Computed values

Ba3SnTe3S in Cm / PBEsol / electron effective mass 0.32 electron masses
magnesium lanthanum telluride MgLa2Te4 in R-3m / optPBE-vdW / bulk modulus 23 GPa